compound & symmetry & case & method & remark & result \\
\hline
non-crystalline InGaZnO$_{4}$ formed by cooling at 3 kelvin per picosecond & - & O atom (bonded to 2 Ga and 2 Zn; 3.45 Å from the defect) at interstitial H (charge -1; as a hydroxyl; nearest metals Ga at 2.6 Å, Ga at 2.6 Å, Zn at 3.1 Å, Zn at 3.1 Å and Zn at 3.2 Å) & HSE06 on r²SCAN geometries & such values missed their lab check; a learned potential made the glass; metals trap two of the electrons, and in HSE06 such forms are almost never as stable as charge +1; includes a lasting rearrangement of the glass & quadrupole coupling C_Q of ¹⁷O 2.93 MHz \\
O vacancy in an Ru(0001)–a-SiO$_{2}$–Ru(0001) sandwich containing 1.1 surplus O atoms per nm² & - & in amorphous SiO$_{2}$, 8.0 Å from the outermost electrode layer at interface 2, site with 2 Si nearest neighbours, areal density 10.5×10¹³ cm⁻² & LAK & one site in one model & charge state at the electrode's Fermi level 0.00 e; number of Bader electrons that the electrode gains from the defect 0.00 \\
bulk InF3 & R-3c & etch reaction InF3(s) + CO(g) → InF3(CO)(g) & rev-vdW-DF2//r²SCAN+rVV10 & only r2SCAN+rVV10 has a lab check's verdict & overall reaction energy per atom removed 2.48 eV \\
aqueous-phase [TiO(C$_{4}$H$_{6}$O$_{6}$)(H$_{2}$O)$_{4}$]2+ & - & distorted octahedral, singlet, ligand bound by 1 carboxyl O, protonated at alcohol O ×2 and carboxyl O ×2; ligand, in any protonation state: L-tartrate & B3LYP-D4/C-PCM with no outer waters & - & O-H bond length of the most positive H 0.973 Å; zero-point energy 576.4 kJ/mol; coordination number of Ti 6 \\